First-principles data

Mn substituting for Al at the Σ3 (111)[11̄0] symmetric tilt grain boundary in IrAl with the CsCl structure, Γ = 1/0.62 atoms/nm² / r²SCAN (remark: not checked against measurements) / minimum segregation energy over all sites, relative to a substitutional site in bulk IrAl (negative if bound) -0.07 eV